| Formula | Space group | Case | Method | Result |
|---|---|---|---|---|
| Pd7Ag | Fm-3m | neutral Ag-on-Pd antisite (next to 12 Pd), 32-atom cell, Ag-rich | PET-OMat-S (machine-learned potential) | E_form -0.15 eV |
| Cd5S3SeTe | Imm2 | (010) surface, 6.4 Å film | LDA | calculated band gap 1.02 eV |